Task: estimate the DFT-PBEsol result for tetragonal YCo2Al2 (I4/mmm, tetragonal) (remark: without LO-TO splitting).
Answer: highest zone-center phonon frequency 352 cm-1

Q: What does DFT-r2SCAN give for tetragonal La2HfRh4Ge3 (P-4m2, tetragonal)?
A: The volume is 19 Å³/atom.